- K3LiZr2Te6 (space group C2/m): r²SCAN+rVV10 Zr–Te nearest-neighbor distance 2.92 Å, Li–Te nearest-neighbor distance 3.02 Å, K–Te nearest-neighbor distance 3.40 Å
- Ba$_{3}$InGa$_{4}$ (space group C2/m, #12): r2SCAN distance between nearest gallium atoms 2.61 Å, Ba–Ga nearest-neighbor distance 3.34 Å, Ba–In nearest-neighbor distance 3.59 Å
- PdIrSe6 (space group P-1): r²SCAN+rVV10 distance between nearest selenium atoms 2.31 Å, Pd–Se nearest-neighbor distance 2.43 Å, Ir–Se nearest-neighbor distance 2.46 Å
- Ca$_{3}$AgAl$_{3}$Si$_{2}$ (space group P$\bar{6}$2m, #189): r2SCAN Al–Si nearest-neighbor distance 2.68 Å, Ag–Al nearest-neighbor distance 2.79 Å, Ca–Ag nearest-neighbor distance 2.97 Å